{"compound": "antipolar Pbca Hf0.5Zr0.5O2 (100) slab in vacuum (7 cation layers)", "system": "10.0 x 5.2 x 5.1 Å reference cell for hkl, interleaved Hf and Zr planes, uncovered surfaces", "method": "r²SCAN+rVV10", "remark": "not checked against measurements", "mean cation Bader charge Q_B in cation layer 7 from the higher-vacuum-level side [e]": 2.58}